amorphous InGaZnO<sub>4</sub> quenched at 270 K/ps, O atom (bonded to 1 In, 1 Ga and 2 Zn at 1.89 to 2.15 Å), defect-free, quenched sample 7 by DFT-r2SCAN (remark: such values missed their lab check; a learned potential made the glass) => ¹⁷O quadrupole coupling constant (C_Q) -3.37 MHz, EFG asymmetry parameter η 0.81